| crystal | symmetry | system | functional | remark | result |
|---|---|---|---|---|---|
| non-crystalline Al$_{2}$O$_{3}$ with 7.2 surface OH groups per square nanometer | - | bis(tert-butylimido)bis(dimethylamido)molybdenum adsorbed on a full inhibitor layer of aniline (bound by aniline + OH* → C6H6N* + H2O; 4.5 per nm²), less one molecule per cell,, 1.11 nm² cell | transition-state theory on r2SCAN+rVV10 | not checked against measurements; crowded by its periodic images; one patch of a glass that a learned potential made; the slab has a lower form; with estimated vibrations | Arrhenius activation energy of molecular desorption (250 °C) 0.75 eV; log10 of the prefactor of molecular desorption in s⁻¹ (250 °C) 19.7; log10 of the rate constant of molecular desorption in s⁻¹ (150 °C) 10.8; log10 of the rate constant of molecular desorption in s⁻¹ (250 °C) 12.5 |
| a 3-atom Ag cluster on bare NiAl(110) | - | unreacted with the surface | r2SCAN+rVV10 | this method missed its lab check | energy of the heaped or upright form less the flat-lying form 1.00 eV |
| gaseous In(SH)2 | - | name: bis(sulfanyl)indium | r2SCAN-D4//ωB97X-D3(BJ) | not checked against measurements | vertical ionization energy 8.09 eV; adiabatic ionization energy 7.27 eV; vertical electron affinity 1.97 eV; adiabatic electron affinity 2.53 eV; anion vertical detachment energy 2.83 eV |
| clean GaN(11-20) | - | neutral O atom on N's site, 1.14 nm² cell | rev-vdW-DF2//r2SCAN+rVV10 | r2SCAN+rVV10 missed its lab check; may include the trapping of the dopant's carrier | segregation energy from the fifth atomic layer to the top atomic layer (negative if favourable) -1.09 eV; segregation energy from the fifth atomic layer to the third atomic layer (negative if favourable) -0.16 eV; segregation energy from the fifth atomic layer to the fourth atomic layer (negative if favourable) 0.00 eV |
| SiO$_{2}$ (silicon dioxide) | P3$_{1}$21, no. 152 | α-quartz structure, in tension along [2-1-13], other stresses relaxed | r2SCAN | the indices depend on the axes' setting, which may be turned 180° about c from the usual one | true tensile stress (at 1% tensile strain) 1.02 GPa; true tensile stress (at 2.5% tensile strain) 2.55 GPa; true tensile stress (at 5% tensile strain) 4.70 GPa; true tensile stress (at 6.2% tensile strain) 5.46 GPa; true tensile stress (at 6.6% tensile strain) 5.53 GPa; true tensile stress (at 6.9% tensile strain) 5.64 GPa |
| 4H-SiC | P63mc | vacancy of C next to a vacancy of C, 4H polytype, charge 0, on the C site with 4 Si at 1.89 Å, atom: Si with 2 C at 2.14 to 2.18 Å and 3 Si at 2.32 to 2.43 Å, 1.1 Å from the defect | PBEsol ΔSCF on r2SCAN geometries | such values missed their lab check; the frozen core may make Si's shifts 10 to 20% too large | core-level Si 2p binding-energy shift (relative to the same site in the perfect crystal) -0.99 eV; core-level Si 2p binding-energy shift (relative to the mean over Si's sites in the perfect crystal) -0.97 eV |
| δ-dinickel silicide | - | - | RPBE | not checked against measurements | electron-phonon coupling constant λ 0.331; transport electron-phonon coupling constant λ_tr (along a) 0.344; transport electron-phonon coupling constant λ_tr (along b) 0.341; transport electron-phonon coupling constant λ_tr (along c) 0.360; logarithmic average phonon energy ω_log 15.5 meV |
| arsenic-substituted AlN in the wurtzite structure at an anion-site concentration of 8.33% | - | stress-free, Al48N44As4 cell | r2SCAN+rVV10 | - | longitudinal sound speed along c at open circuit 10.58 km/s |